Simulation summary

| crystal | space group | case | functional | remark | result |
|---|---|---|---|---|---|
| YCuAs | P-6m2, No. 187 | - | DFT-PBEsol | - | resistivity–mean free path product in the basal plane 14.90 10⁻¹⁶ Ω m²; ρλ product along [001] 14.18 10⁻¹⁶ Ω m² |
| Sc2Zn3Ge | R-3m, No. 166 | - | DFT-PBEsol | - | resistivity–mean free path product in the basal plane 12.30 10⁻¹⁶ Ω m²; ρλ product along [001] 14.97 10⁻¹⁶ Ω m²; Poisson's ratio (Hill) 0.253; polycrystalline P-wave velocity 5.289 km s⁻¹; polycrystalline transverse sound velocity 3.042 km s⁻¹; Debye temperature derived from elastic moduli 396.5 K |
| rock-salt titanium nitride | - | +0.5% biaxial strain in the (001) plane | r²SCAN+D3(BJ) | - | resistivity–mean free path product in the basal plane 6.051 10⁻¹⁶ Ω m²; ρλ product along [001] 5.971 10⁻¹⁶ Ω m²; elastic strain energy 1.097 meV/atom; direction-averaged in-plane stress σ_ip (positive for tension) 3.592 GPa |
| CdVPd2 | P4/mmm, No. 123 | on the lattice of MgVPd2 | DFT-PBEsol | - | resistivity–mean free path product in the basal plane 8.929 10⁻¹⁶ Ω m²; ρλ product along [001] 10.01 10⁻¹⁶ Ω m² |
| PtZnAg2 | P4mm | on the lattice of PtAuAg2 | DFT-r2SCAN | - | resistivity–mean free path product in the basal plane 9.875 10⁻¹⁶ Ω m²; ρλ product along [001] 11.26 10⁻¹⁶ Ω m² |
| TaIrPtNi | I-4m2 | - | DFT-r2SCAN | - | resistivity–mean free path product in the basal plane 13.85 10⁻¹⁶ Ω m²; ρλ product along [001] 7.746 10⁻¹⁶ Ω m² |
| L1₁-ordered PtCu | - | - | optB88-vdW | - | resistivity–mean free path product in the basal plane 6.884 10⁻¹⁶ Ω m²; ρλ product along [001] 15.67 10⁻¹⁶ Ω m² |
| CoCuAl2 | P4/mmm | on the lattice of TiCuAl2 | DFT-r2SCAN | doubtful: two programs disagree under PBEsol | resistivity–mean free path product in the basal plane 13.57 10⁻¹⁶ Ω m² |
| Ti3Zn2Ga | P4/mmm, No. 123 | - | DFT-PBEsol | - | resistivity–mean free path product in the basal plane 7.601 10⁻¹⁶ Ω m²; ρλ product along [001] 18.77 10⁻¹⁶ Ω m²; Poisson's ratio (Hill) 0.306 |
| CaF2-type cobalt disilicide | - | +1% biaxial strain in the (001) plane | DFT-r2SCAN | - | resistivity–mean free path product in the basal plane 9.262 10⁻¹⁶ Ω m²; ρλ product along [001] 9.728 10⁻¹⁶ Ω m²; elastic strain energy 1.752 meV/atom; direction-averaged in-plane stress σ_ip (positive for tension) 2.297 GPa |
| BaAu2InSn | I-4m2, No. 119 | - | DFT-PBEsol | - | resistivity–mean free path product in the basal plane 11.93 10⁻¹⁶ Ω m²; ρλ product along [001] 30.08 10⁻¹⁶ Ω m²; Poisson's ratio (Hill) 0.347; polycrystalline P-wave velocity 3.120 km s⁻¹; polycrystalline transverse sound velocity 1.509 km s⁻¹; Debye temperature derived from elastic moduli 171.5 K |
| Ba2SrAu | P4/mmm | - | DFT-r2SCAN | - | resistivity–mean free path product in the basal plane 23.23 10⁻¹⁶ Ω m²; ρλ product along [001] 27.89 10⁻¹⁶ Ω m² |
| MoAg2Cu | I4/mmm, No. 139 | on the lattice of MoRh2Cu | DFT-PBEsol | - | resistivity–mean free path product in the basal plane 12.15 10⁻¹⁶ Ω m²; ρλ product along [001] 12.44 10⁻¹⁶ Ω m² |
| rock-salt zirconium nitride | Fm-3m, No. 225 | +2.4% uniaxial strain along [001] | DFT (LDA) | - | resistivity–mean free path product in the basal plane 6.477 10⁻¹⁶ Ω m²; ρλ product along [001] 6.827 10⁻¹⁶ Ω m²; elastic strain energy 10.83 meV/atom; uniaxial stress σ (positive in tension) 12.07 GPa |
| Zr2InC | R3m | on the lattice of Nb2InC | DFT-PBEsol | - | resistivity–mean free path product in the basal plane 13.73 10⁻¹⁶ Ω m²; ρλ product along [001] 82.88 10⁻¹⁶ Ω m² |
| Pt5Cu | P-62m, No. 189 | - | DFT-PBEsol | - | resistivity–mean free path product in the basal plane 6.351 10⁻¹⁶ Ω m²; ρλ product along [001] 6.434 10⁻¹⁶ Ω m²; Poisson's ratio (Hill) 0.383; polycrystalline P-wave velocity 4.223 km s⁻¹; polycrystalline transverse sound velocity 1.840 km s⁻¹; Debye temperature derived from elastic moduli 253.1 K |
| YCo2BSi | I4mm, No. 107 | - | DFT-PBEsol | - | resistivity–mean free path product in the basal plane 17.04 10⁻¹⁶ Ω m²; ρλ product along [001] 7.194 10⁻¹⁶ Ω m²; Poisson's ratio (Hill) 0.210; polycrystalline P-wave velocity 6.952 km s⁻¹; polycrystalline transverse sound velocity 4.212 km s⁻¹; Debye temperature derived from elastic moduli 596.3 K |
| PdB | I4/mmm, No. 139 | - | DFT-r2SCAN | - | resistivity–mean free path product in the basal plane 15.10 10⁻¹⁶ Ω m²; ρλ product along [001] 54.01 10⁻¹⁶ Ω m² |
| SrMg2Rh | R3m, No. 160 | - | DFT-r2SCAN | - | resistivity–mean free path product in the basal plane 17.55 10⁻¹⁶ Ω m²; ρλ product along [001] 26.01 10⁻¹⁶ Ω m² |
| Sc4AgZn | P4/mmm | - | DFT-PBEsol | - | resistivity–mean free path product in the basal plane 12.89 10⁻¹⁶ Ω m²; ρλ product along [001] 17.04 10⁻¹⁶ Ω m²; Poisson's ratio (Hill) 0.298; polycrystalline P-wave velocity 4.922 km s⁻¹; polycrystalline transverse sound velocity 2.641 km s⁻¹; Debye temperature derived from elastic moduli 320.3 K |
| ordered YGa0.5Al0.5 | P4/mmm, No. 123 | - | DFT-r2SCAN | - | resistivity–mean free path product in the basal plane 20.74 10⁻¹⁶ Ω m²; ρλ product along [001] 20.32 10⁻¹⁶ Ω m² |
| ordered BaZn0.5Cd0.5 | P4/mmm, No. 123 | on the lattice of Ba2ZnIn | DFT-PBEsol | - | resistivity–mean free path product in the basal plane 14.98 10⁻¹⁶ Ω m²; ρλ product along [001] 14.63 10⁻¹⁶ Ω m² |
| Ti2N | R-3m | on the lattice of Mo2N | SOGGA | - | resistivity–mean free path product in the basal plane 9.017 10⁻¹⁶ Ω m²; ρλ product along [001] 7.369 10⁻¹⁶ Ω m² |
| Ru2AgNi | P4mm, No. 99 | - | DFT-r2SCAN | - | resistivity–mean free path product in the basal plane 5.411 10⁻¹⁶ Ω m²; ρλ product along [001] 12.13 10⁻¹⁶ Ω m² |